DFT results

With PBEsol, we obtain for a (101)-oriented surface of tetragonal Bi2O2Se (bismuth oxyselenide) (space group No. 139) (3.7 Å thick layer) an electron affinity of 3.44 eV.
With PET-MAD-S 1.6 (machine-learned potential), we obtain for a (001)-oriented surface of B19 WIr (19.4 Å thick layer) a surface energy of 2.77 J/m2.
Calculations on the (001) surface of Ca2InN (space group Cmcm) (12.5 Å film) with r2SCAN yield a work function of 3.27 eV.
With PBE+D3(BJ), we obtain for a neutral H interstitial in TiSnSSe3 (space group P3m1) (24-atom cell, from the pure elements) a formation energy of 0.10 eV.
With SCAN, we obtain for a two-dimensional crystal of ordered In0.5Al0.25Ga0.25Se0.5Te0.5 an ionization potential of 5.23 eV.
With PBE, we obtain for As substituting for Si (next to 1 Si and 3 Sn) in SnSi2 (space group P-3m1) (1 in 16) a lattice constant a of 4.171 Å, a lattice constant c of 10.12 Å, a mean distance from the doped site to its 4 nearest neighbours of 2.620 Å and a change in volume per atom of 0.646 %.
Calculations on a (010)-oriented surface of orthorhombic Ta2O5 (tantalum pentoxide) (space group No. 65) (6.5 Å thick layer) with PBEsol yield a surface energy of 0.77 J/m2.
Calculations on a (100)-oriented surface of orthorhombic Ge1 Si1 Ti1 (space group No. 43) (4.9 Å thick layer) with PBE yield a work function of 4.67 eV.
With r2SCAN, we obtain for a substitutional Zr impurity at the Y site (Zr_Y) in monoclinic Y2Si2O7 (yttrium disilicate) (space group No. 11) (1 out of 8) (remark: doubtful) a largest spin moment on one atom of 0.430 μB.
With PBE, we obtain for a (10-10)-oriented surface of hexagonal close-packed aluminum (4.9 Å thick layer) a work function of 4.12 eV. As measured, Al (phase not stated) has a work function of 4.2 eV (mean of literature values).
Calculations on a two-dimensional crystal of CdCl2-type nickel iodide (thickness 1 layer) with MACE-MPA-0+D3(BJ) (machine-learned potential) (remark: not the ground state) yield a cleavage energy of 0.31 J/m2.
With AM05, we obtain for a (11-20)-oriented surface of rhombohedral PtTe (platinum telluride) (space group No. 166) (7.9 Å thick layer) (remark: doubtful: the result may have an error that comes from the set-up or the analysis) a density of states within about 0.2 eV of the Fermi level of 0.550 states/eV per atom.
With SCAN, we obtain for a substitutional Ga impurity at the Nb site (Ga_Nb) in a sheet of NbMoSe4 (niobium molybdenum selenide) (doped with 25% gallium) a density of states within about 0.4 eV of the Fermi level of 0.382 states/eV per atom.
Calculations on a (110)-oriented surface of CsCl-type CoTi (12.7 Å thick layer) with EAM (force field) yield a surface energy of 1.70 J/m2.
Calculations on a substitutional Ga impurity at the Si site (Ga_Si) (next to 6 Co, 1 Ir and 6 Si) in rhombohedral Co3IrSi4 (cobalt iridium silicide) (space group No. 146) (1 out of 16) with PBE yield a lattice constant a of 6.420 Å, a lattice constant c of 7.925 Å, a mean distance from the doped site to its 13 nearest neighbours of 2.656 Å and a change in volume per atom of 0.807 %.
Calculations on a (11-20)-oriented surface of trigonal Ge3 Si2 Sn1 (space group No. 156) (H-capped slab of thickness 4.1 Å) with PBEsol yield a surface energy relative to the bulk and H2 molecules of 0.250 J/m².